compound  space group  case  theory  result
Ga$_2$In$_2$MgBa  No. 164  -  GGA-PBEsol  density of states within about 0.4 eV of the Fermi level 0.490 states/eV per atom; energy of mixing from BaMgGa4 and BaMgIn4 in the P6/mmm structure 15.00 meV/atom
Pd$_3$NaSi$_2$  No. 44  neutral vacant silicon site (site 1 of 2), 36-atom simulation cell  r2SCAN meta-GGA  density of states within about 0.4 eV of the Fermi level 0.266 states/eV per atom